Calculated properties

gas-phase silylation MoHCp(CO)3 + Si2H6 → Mo(SiH3)Cp(CO)3 + SiH4 | PBE0-D3(BJ)//ωB97X-D3(BJ) (remark: not checked against measurements) | enthalpy barrier at 298 K with respect to the free reactants on the singlet potential energy surface: 253.3 kJ mol⁻¹
gas-phase protonolysis of CpRh(butadiene) by HI, giving Rh(CH2CHCHCH2)I and CpH | r2SCAN-D4//ωB97X-D3(BJ) (remark: the same calculation in ωB97M-V missed its lab check on activation energies; the saddle lies below the separated products) | enthalpy barrier at 298 K with respect to the free reactants on the singlet potential energy surface: 45.1 kJ mol⁻¹
oxidative addition (OA) of gaseous PH3 to gaseous Ir(acac)(CO)2 giving gaseous IrH(acac)(PH2)(CO)2, acac: acetylacetonate | PW6B95-D3(BJ)//ωB97X-D3(BJ) (remark: the same calculation in ωB97M-V missed its lab check on activation energies) | enthalpy barrier at 298 K with respect to the free reactants on the singlet potential energy surface: 89.5 kJ mol⁻¹
gas-phase protolysis SiH(N(CH3)2)3 + N2H4 → SiH(N(CH3)2)2(NHNH2) + HN(CH3)2 | PBE0-D3(BJ)//ωB97X-D3(BJ) (remark: the same calculation in ωB97M-V missed its lab check on activation energies) | enthalpy barrier at 298 K with respect to the free reactants on the singlet potential energy surface: 93.8 kJ mol⁻¹
vapor-phase ligand metathesis of Ti(CH3)Cl3 with SiH2Cl2 giving TiHCl3 and SiHCl2CH3 | PW6B95-D3(BJ)//ωB97X-D3(BJ) (remark: not checked against measurements) | enthalpy barrier at 298 K with respect to the free reactants on the singlet potential energy surface: 87.1 kJ mol⁻¹
gas-phase reaction Sn(N(CH3)2)4 + Al(CH3)3 → Sn(N(CH3)2)3(CH3) + Al(N(CH3)2)(CH3)2 | PW6B95-D3(BJ)//ωB97X-D3(BJ) (remark: not checked against measurements) | enthalpy barrier at 298 K with respect to the free reactants on the singlet potential energy surface: -65.4 kJ mol⁻¹
the gas-phase abstraction Zn(C2H5)2 + O → Zn(CH3CH)(C2H5) + OH | PW6B95-D3(BJ)//ωB97X-D3(BJ) (remark: the same calculation in ωB97M-V missed its lab check on activation energies; the saddle lies below the separated products) | enthalpic barrier at 298 K from infinitely separated reactants along the triplet reaction path: -101.8 kJ mol⁻¹
formation of RuH(dmbd)(SH)(CO)2 by gas-phase oxidative addition of H2S to Ru(dmbd)(CO)2, dmbd: 2,3-dimethylbutadiene | ωB97M-V//ωB97X-D3(BJ) (remark: this method missed its lab check on activation energies) | enthalpy barrier at 298 K with respect to the free reactants on the singlet potential energy surface: -38.6 kJ mol⁻¹
gas-phase ligand exchange Si(CH3)3(N(CH3)2) + PH3 → CH3Si(CH3)2PH2 + HN(CH3)2 | ωB97M-V//ωB97X-D3(BJ) (remark: this method missed its lab check on activation energies) | enthalpy barrier at 298 K with respect to the free reactants on the singlet potential energy surface: 142.7 kJ mol⁻¹
the gas-phase abstraction Ru(C2H5)Cp(CO)2 + O → Ru(C2H4)Cp(CO)2 + OH | ωB97M-V//ωB97X-D3(BJ) (remark: this method missed its lab check on activation energies) | enthalpic barrier at 298 K from infinitely separated reactants along the triplet reaction path: 1.9 kJ mol⁻¹
SnCl2 + SiCl3 → SnCl + SiCl4 (abstraction, gas phase) | CCSD(T)//ωB97X-D3(BJ) (remark: the same calculation in ωB97M-V missed its lab check on activation energies; its basis overbinds saddles with such heavy atoms, so the barrier is probably too low) | enthalpy barrier at 298 K with respect to the free reactants on the doublet potential energy surface: -26.5 kJ mol⁻¹
vapor-phase protolysis CrO2Cl2 + HN(CH3)2 -> CrO2(N(CH3)2)Cl + HCl | ωB97M-V//ωB97X-D3(BJ) (remark: this method missed its lab check on activation energies) | enthalpy barrier at 298 K with respect to the free reactants on the singlet potential energy surface: 29.4 kJ mol⁻¹